DFT results

Q: What does PBEsol ΔSCF on r2SCAN+rVV10 geometries give for an N atom (in a molecule with no bond to the surface; bonded to 2 H and C; accepting an H bond from O, donating an H bond to O) of intact adsorbed BuNH2 on SiO2 (amorphous, 4.1 surface OH per nm²) (coverage 0.69 × 10¹⁴ cm⁻²) (remark: not checked against measurements; one small patch, and a learned potential made the glass; the surface is metastable, as it has a lower form)?
A: The core-level N 1s binding-energy shift (relative to N bonded to 2 H and C in gaseous BuNH2) is 0.34 eV.